First-principles data

Calculations on InSb (indium antimonide) (structure from r2SCAN with the rVV10 vdW correction) with G0W0 from r2SCAN yield a calculated band gap of 0.32 eV. Experimentally, it has a band gap of 0.17 eV (zincblende, 300 K). Calculations on geikielite (MgTiO3) in R-3 (on the r2SCAN structure) with r2SCAN+DMFT at 600 K, paramagnetic yield a calculated band gap of 5.50 eV. As measured, MgTiO3 (R-3) has a band gap of 3.7 eV (298 K).